GGA-PBEsol gives the neutral Zr vacancy (V_Zr) in intermetallic Zr2InGa2 [P4/mbm] (supercell of 30 atoms) a near-Fermi-level density of states (DOS, window half-width ≈ 0.4 eV) of 0.446 states/eV per atom.